First-principles data

We ran rVV10 on PdPtGeSi (Pm) ((001) in-plane biaxial strain of +1.5%) and found that its near-Fermi-level density of states (DOS, window half-width ≈ 0.2 eV) is 0.246 states/eV per atom.
When hcp Li (P63/mmc) is calculated with PET-OMat-S (machine-learned potential) (remark: without LO-TO splitting), the highest Γ-point phonon frequency is 323 1/cm.
We ran r²SCAN+rVV10 on Ag5NiSn2 (Pmm2) (remark: doubtful: it includes the strain energy of another functional's geometry) and found that its heat of formation is 0.07 eV per atom.
When Hg4SSe2Te (Cm) is calculated with Stillinger-Weber (force field) (remark: without LO-TO splitting), the highest Γ-point phonon frequency is 332 1/cm.
When La2TaNbN4 (P-6m2) is calculated with PET-OMat-S (machine-learned potential), the c44 is 120.7 GPa.
When GeSc2Te4 (R-3m) is calculated with r²SCAN+D3(BJ), the cell length a is 3.915 Å, the c-axis lattice parameter is 48.85 Å, the mass per unit volume is 5.169 g/cm3 and the average distance from each atom to its closest neighbor is 2.800 Å.
We ran rVV10 on Zr3S4Se2 (P-3m1) and found that its calculated minimum direct energy gap is 0.978 eV.
We ran PBE0 on cubic CaTiO3 (Pm-3m) and found that its calculated energy gap is 4.07 eV. Experiment gives CaTiO3 (Pnma) a band gap of 3.4 eV (n-type).